First-principles data

Within rev-vdW-DF2, the TS geometry for migration of atomic carbon into the TiSi(210) surface terminated by both Si and Ti (axes b < c < a, 1.0 C atoms/nm², between its most stable site up to 2.15 Å deep and that 2.15 to 4.3 Å deep) is found to have a vibrational frequency of C in the fixed host (lower of two modes across the path) of 493 cm⁻¹ and a vibrational frequency of C in the fixed host (higher of two modes across the path) of 858 cm⁻¹.
Within r²SCAN, one additional C atom incorporated in an amorphous Ru70Ta30 matrix (in one cell, at the highest saddle of the easiest endless path, with nearby atoms Ru 1.97, Ru 2.05, Ru 2.08, Ta 2.13, Ru 2.15, Ru 2.36 Å away) (remark: a learned potential made the glass; no mode is imaginary here, as the unstable one also moves the host) is found to have a vibrational frequency of C in the fixed host (lowest of three modes) of 202 cm⁻¹, a vibrational frequency of C in the fixed host (middle of three modes) of 532 cm⁻¹ and a vibrational frequency of C in the fixed host (highest of three modes) of 682 cm⁻¹.